Computed values

compound	symmetry	case	functional	remark	result
Sr3TiO5	No. 140	hole-type charge carriers	r2SCAN with spin–orbit coupling	-	max. power factor/τ (T = 300 K) 44 ×10¹⁰ W/(m K² s); max. power factor/τ (T = 600 K) 65 ×10¹⁰ W/(m K² s); max. power factor/τ (T = 900 K) 74 ×10¹⁰ W/(m K² s)
Ag2ZnSnTeS3	No. 8	free carriers (electrons)	HSE06 with spin–orbit coupling	-	highest power factor normalised by the relaxation time at 300 K with a Seebeck coefficient of magnitude no less than 100 microvolts per K 1.6 ×10¹⁰ W/(m K² s); highest power factor normalised by the relaxation time at 600 K with a Seebeck coefficient of magnitude no less than 100 microvolts per K 4.3 ×10¹⁰ W/(m K² s); highest power factor normalised by the relaxation time at 900 K with a Seebeck coefficient of magnitude no less than 100 microvolts per K 12 ×10¹⁰ W/(m K² s)
Bi2ZnPdO6	No. 146	hole-type charge carriers	HSE06 with spin–orbit coupling	-	max. power factor/τ (T = 300 K) 14 ×10¹⁰ W/(m K² s); max. power factor/τ (T = 600 K) 29 ×10¹⁰ W/(m K² s); max. power factor/τ (T = 900 K) 37 ×10¹⁰ W/(m K² s)
CdGaSbTe	No. 160	hole-type charge carriers	HSE06 with spin–orbit coupling	-	highest power factor normalised by the relaxation time at 300 K with a Seebeck coefficient of magnitude no less than 100 microvolts per K 3.5 ×10¹⁰ W/(m K² s); highest power factor normalised by the relaxation time at 600 K with a Seebeck coefficient of magnitude no less than 100 microvolts per K 13 ×10¹⁰ W/(m K² s)
Sr7W4O19	No. 12	free carriers (electrons)	HSE06 with spin–orbit coupling	-	max. power factor/τ (T = 300 K) 14 ×10¹⁰ W/(m K² s); max. power factor/τ (T = 600 K) 24 ×10¹⁰ W/(m K² s); max. power factor/τ (T = 900 K) 27 ×10¹⁰ W/(m K² s)
La3BiO4Se3	No. 38	hole-type charge carriers	HSE06 with spin–orbit coupling	-	max. power factor/τ (T = 300 K) 48 ×10¹⁰ W/(m K² s); max. power factor/τ (T = 600 K) 87 ×10¹⁰ W/(m K² s); max. power factor/τ (T = 900 K) 100 ×10¹⁰ W/(m K² s)
Zn2SeS	P3m1	holes	HSE06 with spin–orbit coupling	-	max. power factor/τ (T = 300 K) 5.5 ×10¹⁰ W/(m K² s); max. power factor/τ (T = 600 K) 17 ×10¹⁰ W/(m K² s); max. power factor/τ (T = 900 K) 34 ×10¹⁰ W/(m K² s)
PbB2O3F2	P31m	holes	HSE06 with spin–orbit coupling	-	max. power factor/τ (T = 300 K) 21 ×10¹⁰ W/(m K² s); max. power factor/τ (T = 600 K) 47 ×10¹⁰ W/(m K² s); max. power factor/τ (T = 900 K) 57 ×10¹⁰ W/(m K² s)
Bi3O4F	No. 166	hole-type charge carriers	r2SCAN with spin–orbit coupling	-	max. power factor/τ (T = 300 K) 23 ×10¹⁰ W/(m K² s); max. power factor/τ (T = 600 K) 37 ×10¹⁰ W/(m K² s); max. power factor/τ (T = 900 K) 40 ×10¹⁰ W/(m K² s)
ZrSnO3	R-3	holes	HSE06 with spin–orbit coupling	-	max. power factor/τ (T = 300 K) 3.1 ×10¹⁰ W/(m K² s); max. power factor/τ (T = 600 K) 8.3 ×10¹⁰ W/(m K² s); max. power factor/τ (T = 900 K) 15 ×10¹⁰ W/(m K² s)
NaCl-type tin monosulfide	-	free carriers (electrons)	r2SCAN with spin–orbit coupling	The undoped crystal's own electrons and holes change the coefficient by 10 μV/K or more up to 10¹⁹ per cm³ at 300 K, up to 10²⁰ at 600 K and up to 10²⁰ at 900 K, and the second set's often at heavier doping and lower temperature too. Those values hang on the gap, and on giving electrons and holes the same relaxation time. r2SCAN usually makes a gap too narrow. HSE06 gives these bands a gap of 0.15 eV	max. power factor/τ (T = 300 K) 25 ×10¹⁰ W/(m K² s); max. power factor/τ (T = 600 K) 45 ×10¹⁰ W/(m K² s); max. power factor/τ (T = 900 K) 70 ×10¹⁰ W/(m K² s)
CsNbN2	Fd-3m	holes	r2SCAN with spin–orbit coupling	-	max. power factor/τ (T = 300 K) 36 ×10¹⁰ W/(m K² s); max. power factor/τ (T = 600 K) 56 ×10¹⁰ W/(m K² s); max. power factor/τ (T = 900 K) 68 ×10¹⁰ W/(m K² s)